Mg2CdS3 (Cmc21); DFT-HSE06; total magnetic moment per atom: 0.00 μB per atom